Calculated properties

compound, method, remark, reaction barrier measured from the adsorbed reactant [eV], "E_a,app (from the gas-phase reactant) [eV]"
the reaction Ir(CH2CHCH2)3* → Ir(CH2CHCH2)2(CH2CHCH)* + H* on Si-terminated IrSi(011) (axes b < a < c), r²SCAN+rVV10//rev-vdW-DF2, the same calculation in rev-vdW-DF2 missed its lab check, 1.03, -1.60